Computed values

Calculations on RbK4CuSb2 in R-3m with HSE06 yield a min. optical phonon freq. at Γ (imag. as negative) of 37.87 cm-1. With PBEsol+SOC, we obtain for L12 Fe3Al in Pm-3m a magnetization M of 1.72 μ_B/atom. In the lab, Fe3Al (Fm-3m) shows a saturation moment per atom of 1.3 μB. Calculations on CuBOSe in Cc (pressurized to 6 GPa) with PBEsol+U yield a min. optical phonon freq. at Γ (imag. as negative) of 54.32 cm-1, a ⟨ε_∞⟩ of 7.434 and a polarization-averaged long-wavelength refractive index of 2.727. Calculations on PtVTe3S in P3m1 with LDA yield a computed bandgap of 0.00 eV. Calculations on SrSn2N2 in R-3m (on the lattice of CaSn2N2) with HSE06+D3(BJ) yield a computed min. direct gap of 1.742 eV. With r2SCAN, we obtain for CuInAl3GaO8 in R3m a formation energy per atom of -2.45 eV atom⁻¹. With WC, we obtain for Cs2AuAs in Cmcm (remark: doubtful: it includes the strain energy of another functional's geometry) a formation energy per atom of -0.53 eV atom⁻¹. Calculations on BaAuZnIn in R3m with optB88-vdW yield a mean atomic volume of 28.0 Å^3/atom.